formula & symmetry & system & method & remark & result \\
\hline
B3 AgCl (211) & - & - & r2SCAN+rVV10 & perhaps lowered by a distortion & specific surface energy 0.18 J/m2 \\
La$_{3}$CuAl$_{2}$O$_{9}$ & P$\bar{3}$c1 & $\mathrm{V_{O}}^{0}$ defect & r²SCAN & - & net magnetic moment of the vacancy supercell relative to the pristine supercell 2.23 μ_B \\